Calculated properties

At the r2SCAN level, Hg2CdTe2S (#36) shows an EPC constant λ at a p-type doping level of 0.1 holes/atom (r2SCAN) of 0.46, a r2SCAN ωln for hole doping of 0.1 per atom of 4.7 meV, a r2SCAN-based critical temperature for superconductivity in anisotropic theory under p-type doping of 0.1 holes per atom of 0.3 K and a superconducting critical temperature Tc at a hole concentration of 0.1 per atom in r2SCAN of 0.3 K.